Ta2Co (I4/mcm), Ga substituting for Ta, 1 in 16 by HSE06 → substitution energy E_sub 0.3 eV
Ni3Sb (Pm-3n), point defect Bi(Sb), 1 of 8 replaced by vdW-DF (remark: doubtful: it includes the strain energy of another functional's geometry) → substitution energy E_sub 1.0 eV
Ga7P3As4 (R3), point defect Hg(Ga) (site 3 of 3), 1 of 14 replaced by PBEsol+D3(BJ) → substitution energy E_sub 1.7 eV
Ba5Ga2Al3Sn (P-6m2), Tl substituting for Ga, 1 in 6 by HSE06 → substitution energy E_sub 0.2 eV
Zr2TiSe3Te3 (Cm), point defect Br(Se) (next to 3 Zr), 1 of 9 replaced by PET-MAD-S 1.6 (machine-learned potential) (remark: doubtful: it includes the strain energy of another functional's geometry) → substitution energy E_sub -0.4 eV
ZnInAsSe (R3m), point defect Ga(Zn), 1 of 7 replaced by PBEsol → substitution energy E_sub 0.9 eV
thortveitite-type Mn2P2O7 (C2/m), Fe substituting for Mn, 1 in 8 by PBEsol (remark: not the ground state) → substitution energy E_sub 1.3 eV
Mn2CoB2 (Cmmm), Al substituting for Co, 1 in 6 by SevenNet-0 (machine-learned potential) → substitution energy E_sub -1.4 eV
theta-Al2O3, point defect Sc(Al) (6-fold site), 1 of 24 replaced by SG4 → substitution energy E_sub -0.8 eV
Ge5Si (P31m), point defect Al(Si), 1 of 6 replaced by PBEsol (remark: doubtful) → substitution energy E_sub 0.3 eV
kyanite (Al2SiO5), point defect Li(Si) (site 2 of 2), 1 of 8 replaced by HSE06 → substitution energy E_sub 10.2 eV
RhZnSb (F-43m), point defect Si(Sb), 1 of 8 replaced by r2SCAN → substitution energy E_sub 0.2 eV